Within PBEsol, a neutral N antisite on the C site (NC) in CHf₄N₃ (C2/m, no. 12) (48 atoms/cell) is found to have a mean density of states in a window of roughly ±0.4 eV centred on E_F of 0.268 states/eV per atom.
N substituting for C in Sn2Ge3C (P3m1) (1 in 4) was studied in r²SCAN, where its mean density of states in a window of roughly ±0.4 eV centred on E_F equals 0.161 states/eV per atom.
A neutral Si vacancy (site 2 of 3) in Ti2VSi3 (Amm2) (36-atom cell) was studied in HSE06, where its mean density of states in a window of roughly ±0.4 eV centred on E_F equals 0.448 states/eV per atom.
Within PBEsol, Ag substituting for Ti (13-fold site) in ZrTi4Ir (C2/m) (1 in 24) is found to have a mean density of states in a window of roughly ±0.4 eV centred on E_F of 1.197 states/eV per atom.
Hf substituting for Ti in Ti2Nb3Ge3 (P63/mcm) (1 in 8) was studied in r²SCAN, where its mean density of states in a window of roughly ±0.4 eV centred on E_F equals 0.835 states/eV per atom.
A neutral Hf vacancy defect (VHf) (8-fold site) in Hf₃InRh₄ (R-3m, no. 166) (32 atoms/cell) was studied in HISS, where its mean density of states in a window of roughly ±0.4 eV centred on E_F equals 0.524 states/eV per atom.
A neutral Zr vacancy defect (VZr) in AlScZr₂ (P4/mmm, no. 123) (32 atoms/cell) was studied in HSE06, where its mean density of states in a window of roughly ±0.4 eV centred on E_F equals 0.853 states/eV per atom.
Within r²SCAN, Sb3Te2 (C2/m) is found to have a mean density of states in a window of roughly ±0.4 eV centred on E_F of 0.399 states/eV per atom.
Within SOGGA11, Pt₂Si₃Y₃ (Cmcm, no. 63) is found to have a mean density of states in a window of roughly ±0.4 eV centred on E_F of 0.353 states/eV per atom.
Within r²SCAN, Al replacing Zn (AlZn) (site 2 of 2) in Pd₅Zn₄Zr (P4/mmm, no. 123) (1 out of 16) is found to have a mean density of states in a window of roughly ±0.4 eV centred on E_F of 0.415 states/eV per atom.
Within PBEsol, Ga substituting for B (site 2 of 3) in hP12-WB2 (P63/mmc) (1 in 32) is found to have a mean density of states in a window of roughly ±0.4 eV centred on E_F of 0.277 states/eV per atom.
Within r2SCAN+D3(BJ)-ATM, Ca3LaTi4O12 (Pm) is found to have a mean density of states in a window of roughly ±0.4 eV centred on E_F of 0.214 states/eV per atom.